## c-BN, Mg_B-V_N associate, charge -1, spin 1/2, about Cs symmetry, nucleus: B with 4 N at 1.56 Å, 2.46 Å from the atom with the most spin
r2SCAN on HSE06 geometries results
quadrupole coupling eQVzz/h of ¹¹B: -0.10 MHz
net spin on the atom (in its Voronoi cell): 0.013 electrons